Computed values

Within r2SCAN with spin–orbit coupling, AgMg2InS4 (silver magnesium indium sulfide) [I-42m] is found to have a spin splitting of the valence band of 0.00 meV and a spin-splitting energy ΔE (CB) of 0.00 meV.

Ca2MgC3O9 [P31c] was studied in r2SCAN with spin–orbit coupling, where its spin splitting of the valence band equals 0.00 meV and its spin-splitting energy ΔE (CB) equals 0.00 meV.

Ba8As3PCl4 [R-3m] was studied in r2SCAN with spin–orbit coupling, where its spin splitting of the valence band equals 0.00 meV, its spin-splitting parameter α of the valence band equals 0.00 eV Å, its spin-splitting energy ΔE (CB) equals 0.00 meV and its linear spin-splitting coefficient of the conduction band equals 0.00 eV Å.

Within r2SCAN with spin–orbit coupling, CsCuH2 (cesium copper hydride) [R-3m] is found to have a spin splitting of the valence band of 0.00 meV, a spin-splitting parameter α of the valence band of 0.00 eV Å, a spin-splitting energy ΔE (CB) of 0.00 meV and a linear spin-splitting coefficient of the conduction band of 0.00 eV Å.

NaSrNb2O6F [I-4m2] was studied in r2SCAN with spin–orbit coupling, where its spin splitting of the valence band equals 0.00 meV and its spin-splitting energy ΔE (CB) equals 0.00 meV.

Hf3Pt4Bi2Sb2 [I-42m] was studied in r2SCAN with spin–orbit coupling, where its spin splitting of the valence band equals 6 meV, its spin-splitting parameter α of the valence band equals 0.32 eV Å, its spin-splitting energy ΔE (CB) equals 6 meV and its linear spin-splitting coefficient of the conduction band equals 0.29 eV Å.

Within r2SCAN with spin–orbit coupling, Cs5NaBr6 (cesium sodium bromide) [C2/m] is found to have a spin splitting of the valence band of 0.00 meV, a spin-splitting parameter α of the valence band of 0.00 eV Å, a spin-splitting energy ΔE (CB) of 0.00 meV and a linear spin-splitting coefficient of the conduction band of 0.00 eV Å.

NaCsSiH6 [P312] was studied in r2SCAN with spin–orbit coupling, where its spin splitting of the valence band equals 1 meV and its spin-splitting energy ΔE (CB) equals 0.00 meV.

Rb3BeF5 (rubidium beryllium fluoride) [I4/mcm] was studied in r2SCAN with spin–orbit coupling, where its spin splitting of the valence band equals 0.00 meV, its spin-splitting parameter α of the valence band equals 0.00 eV Å, its spin-splitting energy ΔE (CB) equals 0.00 meV and its linear spin-splitting coefficient of the conduction band equals 0.00 eV Å.

C14H12Br2N2Pb [C2/c] was studied in r2SCAN with spin–orbit coupling, where its spin splitting of the valence band equals 0.00 meV, its spin-splitting parameter α of the valence band equals 0.00 eV Å, its spin-splitting energy ΔE (CB) equals 0.00 meV and its linear spin-splitting coefficient of the conduction band equals 0.00 eV Å.

Within r2SCAN with spin–orbit coupling, C22H27Cl2NPb [C2] is found to have a spin splitting of the valence band of 46 meV, a spin-splitting parameter α of the valence band of 0.18 eV Å, a spin-splitting energy ΔE (CB) of 11 meV and a linear spin-splitting coefficient of the conduction band of 0.13 eV Å.

C9H6N2O [P-1] was studied in r2SCAN with spin–orbit coupling, where its spin splitting of the valence band equals 0.00 meV, its spin-splitting parameter α of the valence band equals 0.00 eV Å, its spin-splitting energy ΔE (CB) equals 0.00 meV and its linear spin-splitting coefficient of the conduction band equals 0.00 eV Å.

C10H14Cl2N8O3 [P-1] was studied in r2SCAN with spin–orbit coupling, where its spin splitting of the valence band equals 0.00 meV, its spin-splitting parameter α of the valence band equals 0.00 eV Å, its spin-splitting energy ΔE (CB) equals 0.00 meV and its linear spin-splitting coefficient of the conduction band equals 0.00 eV Å.

Within r2SCAN with spin–orbit coupling, MoTeSe [P-3m1] is found to have a spin splitting of the valence band of 0.00 meV, a spin-splitting parameter α of the valence band of 0.00 eV Å, a spin-splitting energy ΔE (CB) of 0.00 meV and a linear spin-splitting coefficient of the conduction band of 0.00 eV Å.

Ba2PN3 [P-1] was studied in r2SCAN with spin–orbit coupling, where its spin splitting of the valence band equals 0.00 meV, its spin-splitting parameter α of the valence band equals 0.00 eV Å, its spin-splitting energy ΔE (CB) equals 0.00 meV and its linear spin-splitting coefficient of the conduction band equals 0.00 eV Å.

Within r2SCAN with spin–orbit coupling, Cs2Ce2O5 (cesium cerium oxide) [C2/m] is found to have a spin splitting of the valence band of 0.00 meV, a spin-splitting parameter α of the valence band of 0.00 eV Å, a spin-splitting energy ΔE (CB) of 0.00 meV and a linear spin-splitting coefficient of the conduction band of 0.00 eV Å.

Cs3SrPb2Cl9 (cesium strontium lead chloride) [P-3m1] was studied in r2SCAN with spin–orbit coupling, where its spin splitting of the valence band equals 0.00 meV, its spin-splitting parameter α of the valence band equals 0.00 eV Å, its spin-splitting energy ΔE (CB) equals 0.00 meV and its linear spin-splitting coefficient of the conduction band equals 0.00 eV Å.

Within r2SCAN with spin–orbit coupling, NH4AlF4 [P42/mbc] is found to have a spin splitting of the valence band of 0.00 meV, a spin-splitting parameter α of the valence band of 0.00 eV Å, a spin-splitting energy ΔE (CB) of 0.00 meV and a linear spin-splitting coefficient of the conduction band of 0.00 eV Å.

Within r2SCAN with spin–orbit coupling, BaCa2P2O8 [R-3] is found to have a spin splitting of the valence band of 0.00 meV, a spin-splitting parameter α of the valence band of 0.00 eV Å, a spin-splitting energy ΔE (CB) of 0.00 meV and a linear spin-splitting coefficient of the conduction band of 0.00 eV Å.

Within r2SCAN with spin–orbit coupling, NbCa2O3N [Cmc21] is found to have a spin splitting of the valence band of 2 meV and a spin-splitting energy ΔE (CB) of 85 meV.

RaCdF4 (radium cadmium fluoride) [Cmc21] was studied in r2SCAN with spin–orbit coupling, where its spin splitting of the valence band equals 1 meV, its spin-splitting parameter α of the valence band equals 0.06 eV Å and its spin-splitting energy ΔE (CB) equals 0.00 meV.

Within r2SCAN with spin–orbit coupling, CuGaS2O8 [C2/m] is found to have a spin splitting of the valence band of 0.00 meV, a spin-splitting parameter α of the valence band of 0.00 eV Å, a spin-splitting energy ΔE (CB) of 0.00 meV and a linear spin-splitting coefficient of the conduction band of 0.00 eV Å.

ScBiTeO6 [P-31c] was studied in r2SCAN with spin–orbit coupling, where its spin splitting of the valence band equals 0.00 meV, its spin-splitting parameter α of the valence band equals 0.00 eV Å, its spin-splitting energy ΔE (CB) equals 0.00 meV and its linear spin-splitting coefficient of the conduction band equals 0.00 eV Å.

argyrodite GaAg9Se6 [P213] was studied in r2SCAN with spin–orbit coupling, where its spin splitting of the valence band equals 24 meV, its spin-splitting energy ΔE (CB) equals 0.00 meV and its linear spin-splitting coefficient of the conduction band equals 0.06 eV Å.